Simulation summary

r²SCAN+rVV10 gives C18H19NO2 (P-1) an enthalpy of formation of -0.14 eV atom⁻¹.